Crystal; Space group; Case; Theory; Remark; Result
Pb₂ZrHfO₆; Fm3̄m, No. 225; -; GGA-PBEsol; -; formation energy from the elements -2.51 eV/atom
GeSi2; P-3m1; -1.2% uniaxial strain along [1-100]; GGA-PBEsol; without LO-TO splitting; top zone-centre optical mode 491 cm-1
In₂GaPSb₂; I4̄m2, No. 119; +2% uniaxial strain along [001], other dimensions held; GGA-PBEsol; -; lowest optical phonon frequency at Γ (imaginary shown as negative) 44.24 cm-1
CuCoAl; Pmmm, No. 47; -; DFT-LDA; -; "density of electronic states g(E) within roughly 0.2 eV on either side of the Fermi level 0.586 states/eV per atom; avg. Fermi velocity vF 4.695 10⁵ m/s"
ordered MoS₁.₅Se₀.₅; -; nanosheet; GGA-PBEsol; -; theoretical E_gap 1.73 eV
HgSiN₂; R3m, No. 160; -; PET-OMAD-S (machine-learned potential); -; lowest optical phonon frequency at Γ (imaginary shown as negative) 54.15 cm-1
Li₄TeSeO₈; Amm2, No. 38; -3% biaxial strain in the (001) plane; GGA-PBEsol; -; "strain energy 6.053 meV per atom; direction-averaged in-plane stress σip (positive for tension) -2.660 GPa"
Ge₅Si; P3m1, No. 156; +1.5% biaxial strain in the (11-20) plane; GGA-PBE; without LO-TO splitting; top zone-centre optical mode 369 cm-1
RuNi₃Ge₄; Pm, No. 6; -; GGA-PBEsol; -; formation energy from the elements -0.35 eV/atom
ordered Ga₀.₅Al₀.₅P; P3m1, No. 156; -; GGA-PBEsol; -; average volume per atom 20.3 Å3/atom
calcite-type manganese carbonate; -; -0.5% uniaxial strain along [11-20]; PBE+U; -; net magnetization 0.00 μB per atom
ordered As₂S₁.₅Te₁.₅; P2/m, No. 10; -; PBE+D3(BJ); -; formation energy from the elements -0.06 eV/atom